DFT results

compound, space group, functional, result, expt.
MgGaF3, R3m, HSE06 hybrid DFT, computed min. direct gap 4.91 eV, -
GeO2, P-3m1, r²SCAN+rVV10, computed min. direct gap 4.09 eV, "GeO2 (rutile, P42/mnm): band gap 4.6 eV"
N2O5, C2/c, HSE06 hybrid DFT, computed min. direct gap 5.98 eV, -
LiBePO4, Pna21, HSE06 hybrid DFT, computed min. direct gap 8.53 eV, -
Na4Ag2Se3, Immm, HSE06 hybrid DFT, computed min. direct gap 1.52 eV; D_calc 4.12 g/cm3; energy relative to the most stable decomposition products 44 meV atom⁻¹, -
Lu(H2PO2)3, R-3, HSE06 hybrid DFT, computed min. direct gap 7.50 eV, -
AgMg2InS4, Cm, r2SCAN meta-GGA, computed min. direct gap 1.03 eV, -
SrZnSiSe4, Ama2, HSE06 hybrid DFT, computed min. direct gap 3.15 eV, -